Within OFR2, Sr2MgAl7 (space group P-4m2) is found to have an average DOS within approximately ±0.2 eV of the Fermi level of 0.216 states/eV per atom.